Compound & Space group & Theory & Remark & Result \\
\hline
tetragonal SnAu5Ag4 & #123 & r2SCAN & elastically unstable & mass density 13.9 g cm⁻³ \\
rhombohedral NpUCl6 & #148 & r²SCAN+U & - & hole effective mass along c 37 m₀ \\
monoclinic C16H10O4 & #14 & r²SCAN+rVV10 & - & V/N 9.6 Å3/atom \\
orthorhombic MnW2TaB4 & #25 & r2SCAN & - & n(B 2p) per atom summed over filled states 2.6; B 2p-band center vs. E_F (occupied states) -5.55 eV \\